{"compound": "CuGaSiSe4", "space_group": "I-4, #82", "system": "neutral vacant copper site (VCu), 35-atom host supercell, chemical potentials taken from the elemental phases", "method": "GAM", "defect formation energy [eV]": 0.6}
{"compound": "Ca3RhGa3Ge2", "space_group": "P-62m, #189", "system": "neutral vacant germanium site (VGe), 27-atom host supercell, chemical potentials taken from the elemental phases", "method": "LDA", "remark": "doubtful: it includes the strain energy of another functional's geometry", "defect formation energy [eV]": 1.3}
{"compound": "ordered Ga0.625Al0.375As0.5Sb0.5", "space_group": "Cm, #8", "system": "neutral vacant aluminum site (VAl) (site 3 of 3), 32-atom host supercell, chemical potentials taken from the elemental phases", "method": "r²SCAN", "remark": "doubtful", "defect formation energy [eV]": 3.2}
{"compound": "Ti5Ge3", "space_group": "Fmmm, #69", "system": "neutral germanium antisite on the titanium site (GeTi) (14-fold site), 32-atom supercell, Ti-rich conditions", "method": "HSE06", "remark": "doubtful: it includes the strain energy of another functional's geometry", "defect formation energy [eV]": 3.9}
{"compound": "TiCo6Al5", "space_group": "Cmmm", "system": "neutral Al-on-Co antisite (next to 7 Al and 1 Ti), 36-atom cell, from the pure elements", "method": "vdW-DF2", "remark": "doubtful: it includes the strain energy of another functional's geometry", "defect formation energy [eV]": 2.0}
{"compound": "TaFePt14", "space_group": "P4/mmm, #123", "system": "neutral vacant platinum site (VPt) (site 1 of 5), 32-atom host supercell, chemical potentials taken from the elemental phases", "method": "vdW-DF2", "remark": "doubtful: it includes the strain energy of another functional's geometry", "defect formation energy [eV]": -1.1}
{"compound": "SnPtS3Te", "space_group": "Cm, #8", "system": "neutral tellurium antisite on the tin site (TeSn) (site 2 of 2), 24-atom host supercell, chemical potentials taken from the elemental phases", "method": "optB88-vdW", "remark": "doubtful: it includes the strain energy of another functional's geometry", "defect formation energy [eV]": 1.6}
{"compound": "Nb5GaSb2", "space_group": "C2/c, #15", "system": "neutral vacant antimony site (VSb), 32-atom host supercell, chemical potentials taken from the elemental phases", "method": "PET-MAD-S 1.6 (machine-learned potential)", "defect formation energy [eV]": 3.2}
{"compound": "RbZn4As3", "space_group": "P4/mmm", "system": "neutral Rb vacancy, 32-atom cell, from the pure elements", "method": "WC", "remark": "doubtful: it includes the strain energy of another functional's geometry", "defect formation energy [eV]": 2.4}
{"compound": "La8Ge5Sb", "space_group": "I-4, #82", "system": "neutral vacant lanthanum site (VLa) (9-fold site), 28-atom host supercell, chemical potentials taken from the elemental phases", "method": "PET-OMAD-S (machine-learned potential)", "defect formation energy [eV]": 2.2}
{"compound": "ordered In0.25Al0.75P0.5As0.5", "space_group": "P-4m2, #115", "system": "neutral arsenic antisite on the aluminum site (AsAl) (next to 2 As and 2 P), 32-atom host supercell, chemical potentials taken from the elemental phases", "method": "PET-OMat-S (machine-learned potential)", "defect formation energy [eV]": 2.2}
{"compound": "Hf2VN3", "space_group": "P-3m1, #164", "system": "neutral hafnium antisite on the vanadium site (Hf_V), 24-atom host supercell, chemical potentials taken from the elemental phases", "method": "r²SCAN", "remark": "doubtful", "defect formation energy [eV]": -1.5}
{"compound": "Al3B2As5", "space_group": "I-4m2", "system": "neutral Al vacancy (site 1 of 2), 50-atom cell, from the pure elements", "method": "AM05", "remark": "doubtful: it includes the strain energy of another functional's geometry", "defect formation energy [eV]": 2.0}
{"compound": "ScCu8Sn3", "space_group": "P3m1, #156", "system": "neutral vacant tin site (VSn) (next to 12 Cu and 4 Sn), 36-atom host supercell, chemical potentials taken from the elemental phases", "method": "HSE06", "remark": "doubtful: it includes the strain energy of another functional's geometry", "defect formation energy [eV]": -0.1}
{"compound": "barium cuprate (BaCuO2)", "space_group": "P4/mmm, #123", "system": "neutral vacant oxygen site (VO), 32-atom host supercell, chemical potentials taken from the elemental phases", "method": "HSE06", "remark": "doubtful: it includes the strain energy of another functional's geometry", "defect formation energy [eV]": 1.4}
{"compound": "In5P3Sb2", "space_group": "C2", "system": "neutral Sb vacancy, 30-atom cell, from the pure elements", "method": "HSE06", "remark": "doubtful: it includes the strain energy of another functional's geometry", "defect formation energy [eV]": 2.9}
{"compound": "ScRh4Ga3", "space_group": "Pmmm, #47", "system": "neutral rhodium antisite on the gallium site (RhGa) (next to 4 Ga, 8 Rh and 2 Sc), 32-atom host supercell, chemical potentials taken from the elemental phases", "method": "HSE06", "remark": "doubtful: it includes the strain energy of another functional's geometry", "defect formation energy [eV]": 1.8}
{"compound": "Gd3AlO6", "space_group": "Cmc21, #36", "system": "neutral vacant aluminum site (VAl), 40-atom host supercell, chemical potentials taken from the elemental phases", "method": "PBEsol", "remark": "doubtful", "defect formation energy [eV]": 10.8}
{"compound": "lutetium disilicate (Lu2Si2O7)", "space_group": "P41212, #92", "system": "neutral vacant silicon site (VSi), 44-atom host supercell, chemical potentials taken from the elemental phases", "method": "SevenNet-0+D3(BJ) (machine-learned potential)", "defect formation energy [eV]": 12.2}
{"compound": "ordered La3In0.75Al0.25", "space_group": "P4/mmm, #123", "system": "neutral vacant lanthanum site (VLa) (site 5 of 5), 32-atom host supercell, chemical potentials taken from the elemental phases", "method": "PET-OMat-S (machine-learned potential)", "defect formation energy [eV]": 1.2}
{"compound": "CuIn3As2Se2", "space_group": "P-4m2, #115", "system": "neutral arsenic antisite on the copper site (AsCu), 32-atom host supercell, chemical potentials taken from the elemental phases", "method": "AM05", "remark": "doubtful: it includes the strain energy of another functional's geometry", "defect formation energy [eV]": 2.3}
{"compound": "FeAl5", "space_group": "I4/mcm", "system": "neutral Al-on-Fe antisite, 24-atom cell, Al-rich", "method": "r2SCAN+rVV10", "defect formation energy [eV]": 0.7}
{"compound": "Fe3Ga", "space_group": "Pm-3n, #223", "system": "neutral iron antisite on the gallium site (FeGa), 32-atom supercell, Ga-rich conditions", "method": "PET-OMat-S (machine-learned potential)", "defect formation energy [eV]": 0.7}
{"compound": "ordered Al0.75Ga0.25N", "space_group": "P3m1, #156", "system": "neutral vacant aluminum site (VAl) (site 3 of 3), 32-atom host supercell, chemical potentials taken from the elemental phases", "method": "PBEsol", "remark": "doubtful", "defect formation energy [eV]": 9.5}
{"compound": "BaTi4O6", "space_group": "P4/mmm", "system": "neutral Ti vacancy (5-fold site), 33-atom cell, from the pure elements", "method": "SevenNet-0 (machine-learned potential)", "defect formation energy [eV]": 3.1}
{"compound": "MgZr4Cu", "space_group": "P4/mmm, #123", "system": "neutral vacant copper site (VCu), 24-atom host supercell, chemical potentials taken from the elemental phases", "method": "HSE06", "remark": "doubtful: it includes the strain energy of another functional's geometry", "defect formation energy [eV]": 1.1}
{"compound": "ScTiSnN", "space_group": "P63mc, #186", "system": "neutral titanium antisite on the tin site (TiSn), 32-atom host supercell, chemical potentials taken from the elemental phases", "method": "r²SCAN", "defect formation energy [eV]": 1.0}
{"compound": "CrPdAu2", "space_group": "P4/mmm, #123", "system": "neutral gold antisite on the chromium site (AuCr), 32-atom host supercell, chemical potentials taken from the elemental phases", "method": "r²SCAN", "remark": "doubtful: it includes the strain energy of another functional's geometry", "defect formation energy [eV]": 0.4}
{"compound": "Ca3Pt2Ga9", "space_group": "C2/m, #12", "system": "neutral vacant gallium site (VGa) (5-fold site), 28-atom host supercell, chemical potentials taken from the elemental phases", "method": "optPBE-vdW", "remark": "doubtful: it includes the strain energy of another functional's geometry", "defect formation energy [eV]": 1.0}
{"compound": "Zr5TiZn6", "space_group": "Cmmm, #65", "system": "neutral vacant zinc site (VZn) (next to 1 Ti, 6 Zn and 7 Zr), 36-atom host supercell, chemical potentials taken from the elemental phases", "method": "PBEsol", "defect formation energy [eV]": 1.8}
{"compound": "α-OsP4", "space_group": "P21/c", "system": "neutral P vacancy (next to 2 Os and 2 P), 30-atom cell, P-rich", "method": "PBEsol", "defect formation energy [eV]": 3.5}
{"compound": "RbAgSiF6", "space_group": "P312, #149", "system": "neutral rubidium interstitial (Rb_i), 27-atom host supercell, chemical potentials taken from the elemental phases", "method": "HSE06", "remark": "doubtful: it includes the strain energy of another functional's geometry", "defect formation energy [eV]": 0.1}